At the HSE06 level, a Ce dopant on a Bi site in rhombohedral bismuth selenide shows a distance from the Ce atom to its nearest neighbour, Se (charge 0) of 2.96 Å and a displacement of the Ce atom from the lattice site (charge 0) of 0.04 Å.